At the r2SCAN+rVV10 with HSE06 band edges level, Ba on Cs's site in CsHoZnTe3 [Cmcm] (remark: 4f levels left out) shows a (+1/−1) defect level above the top of the valence band of 1.86 eV and a (+1/−1) defect level below the bottom of the conduction band of 0.22 eV. At the DD-RSH-CAM level, lithium on the strontium site in Sr5CaAl2O8F2 [Fmm2] (on the 8d position, fractional coordinates 0.17, 0, 0.34) (remark: further charges may be stable) shows a (+3/+1) defect level above the top of the valence band of 1.53 eV, a (+3/+1) defect level below the bottom of the conduction band of 6.28 eV, a (+1/−1) defect level above the top of the valence band of 2.06 eV and a (+1/−1) defect level below the bottom of the conduction band of 5.75 eV. At the HSE06 level, a barium-on-zirconium antisite in Ba2Zr7O16 [R-3] (site (0.0, 0.37, 0.88), multiplicity 18, Wyckoff letter f) shows a (0/−2) defect level above the top of the valence band of 1.60 eV and a (0/−2) defect level below the bottom of the conduction band of 3.83 eV. According to HSE06, Nb on Zr's site next to interstitial O in monoclinic ZrO2 [P21/c] (remark: Nb_Zr–O_i(-3) is lower with its parts further apart; the host may rearrange around Nb_Zr–O_i(-3)) has a (−2/−3) defect level above the top of the valence band of 4.99 eV and a (−2/−3) defect level below the bottom of the conduction band of 0.22 eV. According to r²SCAN, N on O's site next to Zn on Ga's site in beta-Ga2O3 [C2/m] has a (+3/+2) defect level above the top of the valence band of 0.22 eV, an acceptor ionization energy (0/−1) of 1.13 eV and a (−1/−2) defect level above the top of the valence band of 2.38 eV. According to HSE06, an oxygen-on-nitrogen antisite in Ba2MgC6O6N6 [R-3] (remark: further charges may be stable) has a (+1/−1) defect level above the top of the valence band of 4.32 eV and a (+1/−1) defect level below the bottom of the conduction band of 1.38 eV. According to HSE06, S on I's site in Ac3Si2S8I [C2/c] has a (+1/−1) defect level above the top of the valence band of 1.58 eV and a (+1/−1) defect level below the bottom of the conduction band of 2.43 eV. According to HSE06, nitrogen on the selenium site in InSe3 [P1] (Wyckoff position 1a (0.98, 0.73, 0.35)) has a (+1/0) defect level above the top of the valence band of 0.30 eV, a donor ionization energy (+1/0) of 1.11 eV, an acceptor ionization energy (0/−1) of 0.80 eV and a (0/−1) defect level below the bottom of the conduction band of 0.61 eV.